Task: estimate the r2SCAN-L result for InSn2 (#58) (on the lattice of AuSn2) (remark: doubtful).
Answer: DOS within ~0.2 eV of E_F 0.581 states/eV per atom

Q: What does r2SCAN give for HfZrO4 (Pc) (+0.5% biaxial strain in the (001) plane)?
A: The ε(0) is 24.2.
Measurements on Hf0.5Zr0.5O2 (alloy) find a static permittivity of 61 (10 nm film, 1 kHz, zero bias, oxygen-deficient (0.1 s ozone dose), mixed orthorhombic/tetragonal, small-signal capacitance).

Q: What does HSE06 give for Cd3PBrI2 (#6) (-1.5% uniaxial strain along [010])?
A: The theoretical E_g is 2.05 eV.

Q: What does PET-OMAD-S (machine-learned potential) give for ordered Sr0.5Ca0.5HfN2 (#99) (+1.6% biaxial strain in the (001) plane)?
A: The energy difference ΔE with respect to the unstrained lattice is 5.021 meV per atom and the mean in-plane stress (negative in compression) is 3.167 GPa.

Task: estimate the rVV10 result for CdAl2SnO6 (P-3m1).
Answer: atomic volume 12.0 Å^3/atom

Q: What does PBEsol give for GeSi2 (I41/amd) (-2% uniaxial strain along [100])?
A: The atomic volume is 20.6 Å^3/atom.

Task: estimate the r2SCAN result for TiNbSi (#107).
Answer: atomic volume 15.9 Å^3/atom

Task: estimate the r2SCAN result for Cd5ZnSSe5 (#146).
Answer: direction-averaged hole mass m_h (harmonic mean) 0.305 m_e

Task: estimate the HSE06 result for PbB2SiO6 (#148).
Answer: enthalpy of formation -2.30 eV per atom

Q: What does r2SCAN give for Ba2InO3Br (#129) (+1% biaxial strain in the (001) plane)?
A: The energy difference ΔE with respect to the unstrained lattice is 1.827 meV per atom and the mean in-plane stress (negative in compression) is 1.430 GPa.

Q: What does PBEsol give for Mo3Cu (Cmmm)?
A: The atomic volume is 14.5 Å^3/atom.

Q: What does PBEsol give for BaSrAsBr (#160)?
A: The atomic volume is 34.5 Å^3/atom.

Q: What does HSE06+BSE give for Na4H2O2BrCl (Pm) (-2% uniaxial strain along [010])?
A: The E_B of the lowest-lying direct exciton is 0.789 eV, the E_X (lowest bright state) is 3.972 eV and the refractive index at 589 nm including excitonic effects is 1.769.

Task: estimate the HSE06 result for LiAuH2 (R-3m) (-3% uniaxial strain along [11-20]).
Answer: theoretical E_g (direct) 1.093 eV, energy difference ΔE with respect to the unstrained lattice 1.523 meV per atom and uniaxial normal stress (compression negative) -1.569 GPa

Q: What does HSE06 give for LaZrCo2Sn2 (#164) (on the lattice of LaZrCo2Ge2)?
A: The theoretical E_g is 0.00 eV.

Q: What does HSE06 give for BaCuZn2 (#160)?
A: The atomic volume is 24.5 Å^3/atom.

Task: estimate the r2SCAN+rVV10+SOC result for MgPbS2 (#186).
Answer: conduction-band effective mass 0.47 m_e

Task: estimate the BEEF-vdW result for HfTa3CN3 (#221).
Answer: enthalpy of formation -0.97 eV per atom

Task: estimate the PBEsol result for Ag2ZnSiS2Te2 (#42).
Answer: DOS within ~0.4 eV of E_F 0.082 states/eV per atom, G_Hill 17.01 GPa, Young's modulus E in the Hill approximation 46.49 GPa, frequency of the highest optical mode at Γ in the computed cell 419.2 cm-1, isotropic Poisson ratio (VRH) 0.366 and longitudinal wave speed c_L in a polycrystal 3.883 km s⁻¹

Task: estimate the rVV10 result for ordered HgSi0.75Ge0.25Te (#156).
Answer: enthalpy of formation 0.12 eV per atom

Q: What does PBEsol give for Ir2AlSi (#225)?
A: The DOS within ~0.2 eV of E_F is 1.046 states/eV per atom and the Fermi velocity averaged over the Fermi surface is 2.710 10⁵ m/s.

Q: What does r2SCAN give for AlMo5 (#65)?
A: The DOS within ~0.2 eV of E_F is 0.574 states/eV per atom.

Task: estimate the LDA result for PtAl6Ge2 (#189).
Answer: DOS within ~0.2 eV of E_F 0.274 states/eV per atom

Task: estimate the PBEsol result for BaCdTiSe4 (#125) (on the lattice of BaZnTiSe4).
Answer: ε(0) 9.3